DFT results

formula; space group; theory; net magnetization [μB/atom]; measured
tetragonal FePd2Au2 intermetallic; I4/mmm; r2SCAN; 0.0; -
tetragonal CaCo2Ga2 intermetallic; I4/mmm; r2SCAN; 0.0; -
monoclinic Cr2Rh6Ir intermetallic; C2/m; r2SCAN; 0.3; -
monoclinic CoPO4·H2O; C2/c; r2SCAN+U; 0.0; -
Cu2PdF6; C2/c; r2SCAN; 0.0; -
orthorhombic lithium cobalt oxide (Li11Co2O8); Pmm2; r2SCAN+U; 0.0; -
hexagonal tin vanadium sulfide (SnV3S6); P63/mcm; r2SCAN; 0.0; -
ZnFeSi4O10; P4/ncc; r2SCAN+U; 0.0; -
monoclinic thallium calcium iridium oxide (Tl2CaIrO6); P21/c; r2SCAN; 0.1; -
C15 YFe2; Fd-3m; r2SCAN; 1.2; saturation moment per atom = 0.97 μB
triclinic Tl2UTe2Br2; P-1; r2SCAN+rVV10; 0.0; -
Cs2AgYbCl6; Fm-3m; r2SCAN+rVV10; 0.0; -
rhombohedral rubidium silver uranium sulfide (Rb4AgU3S8); R-3m; r2SCAN+rVV10; 0.4; -
orthorhombic molybdenum iron silicide (MoFeSi); Pnma; r2SCAN; 0.0; -
MnCuAuZn; F-43m; r2SCAN; 1.0; -
cubic ScCo2 intermetallic; Fd-3m; r2SCAN; 0.7; -